| Formula | Space group | Method | Density [g/cm³] | Energy above competing phases [meV/atom] | Cohesive energy [eV/atom] | States at Fermi level [per eV per atom] |
|---|---|---|---|---|---|---|
| NbLiSiAs | P4/nmm | r²SCAN | 5.49 | 75 | 4.52 | 0.42 |